Simulation summary

crystal & case & method & remark & result \\
\hline
a-In–Ga–Zn–O with cation ratio In:Ga:Zn = 2:1:1 & O atom (bonded to 3 In; 3.08 Å from the defect) at interstitial H (charge -1; as a hydroxyl; nearest metals Zn at 2.5 Å, Zn at 2.6 Å, Ga at 2.7 Å, In at 2.8 Å and Ga at 3.0 Å) & LAK on r2SCAN geometries & such values missed their lab check; a learned potential made the glass; the structure isn't a minimum in HSE06; metals trap two of the electrons, and in HSE06 such forms are almost never as stable as charge +1; includes a lasting rearrangement of the glass; the sign means little, as η is near 1 & ¹⁷O quadrupolar coupling constant C_Q -3.79 MHz \\
In-Ga-O in the amorphous phase (In:Ga at. ratio 1:1) & O atom (bonded to 2 In and 2 Ga at 1.94 to 2.25 Å), melt-quench model no. 2, without defects & r2SCAN with semicore states & such values missed their lab check; a learned potential made the glass & ¹⁷O quadrupolar coupling constant C_Q 2.37 MHz \\
a-In–Ga–Zn–O with cation ratio In:Ga:Zn = 4:1:1 & O atom (bonded to 3 In; 3.75 Å from the defect) at an O vacancy (charge +2; the missing O was bonded to 2 In and 2 Zn; nearest metals In at 2.0 Å, Zn at 2.4 Å, In at 2.7 Å, Zn at 2.8 Å and In at 3.4 Å) & r2SCAN & such values missed their lab check; a learned potential made the glass; includes a lasting rearrangement of the glass; the sign means little, as η is near 1 & ¹⁷O quadrupolar coupling constant C_Q 3.49 MHz; electric field gradient asymmetry parameter 0.90 \\
In-Ga-O in the amorphous phase (In:Ga at. ratio 1:2) & O atom (bonded to 3 Ga; 1.74 Å from the defect) at an O vacancy (charge 0; the missing O was bonded to 1 In and 2 Ga; nearest metals Ga at 1.4 Å, Ga at 2.0 Å, In at 2.1 Å, Ga at 3.4 Å and Ga at 3.4 Å) & r2SCAN & such values missed their lab check; a learned potential made the glass & ¹⁷O quadrupolar coupling constant C_Q 4.93 MHz; electric field gradient asymmetry parameter 0.58 \\
In-Zn-O in the amorphous phase (In:Zn at. ratio 1:1) & O atom (neighbours Zn at 1.93 Å (which has 4 O), Zn at 1.99 Å (4 O), Zn at 2.06 Å (4 O), In at 2.15 Å (6 O); 2.69 Å from the defect) at interstitial H (charge -1; as H on metal; nearest metals Zn at 1.7 Å, Zn at 1.8 Å, In at 2.8 Å, Zn at 2.9 Å and Zn at 3.1 Å) & r2SCAN & such values missed their lab check; a learned potential made the glass; usually not the lowest form at this charge & ¹⁷O quadrupolar coupling constant C_Q -2.78 MHz; electric field gradient asymmetry parameter 0.49 \\
amorphous In-Zn oxide (In:Zn = 1:5) & O atom (bonded to 2 In and 2 Zn; 3.10 Å from the defect) at an O vacancy (charge +2; the missing O was bonded to 3 In; nearest metals In at 2.1 Å, In at 2.3 Å, In at 2.9 Å, Zn at 2.9 Å and Zn at 3.1 Å) & r2SCAN & such values missed their lab check; a learned potential made the glass; includes a lasting rearrangement of the glass & ¹⁷O quadrupolar coupling constant C_Q -2.06 MHz; electric field gradient asymmetry parameter 0.38 \\
amorphous InGaZnO4 (cooled at 270 K/ps) & O atom (bonded to 1 In and 2 Ga; to 1 In, 2 Ga and 1 Zn without the defect; 1.89 Å from the defect) at interstitial H (charge +1; as a hydroxyl; nearest metals In at 2.6 Å, In at 2.7 Å, In at 2.8 Å, Ga at 2.8 Å and Zn at 2.9 Å) & LAK on r2SCAN geometries & such values missed their lab check; a learned potential made the glass; includes a lasting rearrangement of the glass & ¹⁷O quadrupolar coupling constant C_Q 4.41 MHz \\
a-In–Ga–Zn–O with cation ratio In:Ga:Zn = 1:4:1 & O atom (bonded to 1 In, 1 Ga and 1 Zn; 3.62 Å from the defect) at an O vacancy (charge +2; the missing O was bonded to 1 In and 2 Ga; nearest metals Ga at 2.6 Å, In at 2.7 Å, Ga at 3.1 Å, Ga at 3.3 Å and Zn at 3.4 Å) & LAK on r2SCAN geometries & such values missed their lab check; a learned potential made the glass; includes a lasting rearrangement of the glass & ¹⁷O quadrupolar coupling constant C_Q 4.40 MHz \\